First-principles data

1. one Ca atom on free-standing graphene with a four-atom hole (one C and its three neighbours) whose 6 rim atoms each carry one H, where it lands: r2SCAN+rVV10 nearest-neighbor Ca–H distance 2.39 Å